Calculated properties

| Formula | Functional | Result |
|---|---|---|
| gas-phase reaction Ir(C5Me5)(C2H4)2 + NH3 → Ir(NH2)(C2H4)2 + C5Me5H | ωB97M-V | magnitude of the imaginary vibrational frequency at the first-order saddle point 896 cm^-1; r‡(N···H), breaking 1.443 Å; r‡(Ir···C), breaking 3.223 Å; dTS(C-H), forming bond 1.253 Å; dTS(Ir-N), forming bond 2.061 Å |
| gas-phase reaction Si(nPr)(OMe)3 + H2O → Si(nPr)(OH)(OMe)2 + MeOH | PBE0-D3(BJ) | magnitude of the imaginary vibrational frequency at the first-order saddle point 758 cm^-1; r‡(O···H), breaking 1.296 Å; r‡(Si···O), breaking 1.867 Å; dTS(O-H), forming bond 1.117 Å; dTS(Si-O), forming bond 1.880 Å |
| gas-phase reaction SeI2 + NH3 → SeI(NH2) + HI | PBE0-D3(BJ) | magnitude of the imaginary vibrational frequency at the first-order saddle point 358 cm^-1; r‡(N···H), breaking 1.480 Å; r‡(Se···I), breaking 3.616 Å; dTS(I-H), forming bond 1.770 Å; dTS(Se-N), forming bond 1.861 Å |
| the gas-phase reaction ZrCl4 + H2O → ZrCl3(OH) + HCl | PBE0-D3(BJ) | magnitude of the imaginary vibrational frequency at the first-order saddle point 454 cm^-1; r‡(O···H), breaking 1.388 Å; r‡(Zr···Cl), breaking 2.802 Å; dTS(Cl-H), forming bond 1.417 Å; dTS(Zr-O), forming bond 2.021 Å |
| gas-phase reaction SbH2Br → SbH + HBr | PBE0-D3(BJ) | magnitude of the imaginary vibrational frequency at the first-order saddle point 280 cm^-1; r‡(Sb···H), breaking 2.048 Å; r‡(Sb···Br), breaking 3.151 Å; dTS(Br-H), forming bond 1.571 Å |
| gas-phase reaction BCl2(OtBu) → BCl2(OH) + Me2C=CH2 | PBE0-D3(BJ) | magnitude of the imaginary vibrational frequency at the first-order saddle point 845 cm^-1; r‡(C···H), breaking 1.212 Å; r‡(O···C), breaking 2.358 Å; dTS(O-H), forming bond 1.507 Å |
| the gas-phase reaction SeCl2 + NH3 → SeCl(NH2) + HCl | PBE0-D3(BJ) | magnitude of the imaginary vibrational frequency at the first-order saddle point 692 cm^-1; r‡(N···H), breaking 1.305 Å; r‡(Se···Cl), breaking 2.936 Å; dTS(Cl-H), forming bond 1.524 Å; dTS(Se-N), forming bond 1.881 Å |
| gas-phase reaction SbMe3 + HF → SbMe2F + CH4 | PBE0-D3(BJ) | magnitude of the imaginary vibrational frequency at the first-order saddle point 1013 cm^-1; r‡(F···H), breaking 1.259 Å; r‡(Sb···C), breaking 2.507 Å; dTS(C-H), forming bond 1.294 Å; dTS(Sb-F), forming bond 2.319 Å |